DFT results

crystal  space group  method  result
Na2Sc2MoO6  C2/m  r2SCAN+U  d_NN(Mo–O) 2.04 angstrom; d_NN(Sc–O) 2.09 angstrom; d_NN(Na–O) 2.42 angstrom
Cm6ZrO12  R-3, no. 148  r2SCAN  d_NN(Zr–O) 2.12 angstrom; Cm–O nearest-neighbor distance 2.26 angstrom
NbVIr2Ge2  Pm, no. 6  r2SCAN  d_NN(V–Ir) 2.49 angstrom; d_NN(Ir–Ge) 2.50 angstrom; d_NN(Nb–Ir) 2.56 angstrom
RbK2AgF6  P2_1/c, no. 14  r2SCAN  d_NN(Ag–F) 2.07 angstrom; d_NN(K–F) 2.62 angstrom; d_NN(Rb–F) 2.66 angstrom
Li3SmHo2S6  C2/m  r2SCAN  d_NN(Li–S) 2.68 angstrom; d_NN(Ho–S) 2.72 angstrom; d_NN(Sm–S) 2.78 angstrom
GaRhSe3  Pnma  r2SCAN+rVV10  d_NN(Ga–Se) 2.39 angstrom; d_NN(Rh–Se) 2.48 angstrom
silicon diarsenide  Pnma, no. 62  r2SCAN+rVV10  d_NN(Si–As) 2.38 angstrom
HoAgTe2  P-42_1m, no. 113  r2SCAN+rVV10  d_NN(Ag–Te) 2.87 angstrom; d_NN(Ho–Te) 3.00 angstrom